[r2SCAN] Ca4Ga6O12(O2) [Fmm2], (120) surface: surface energy = 1.34 J/m2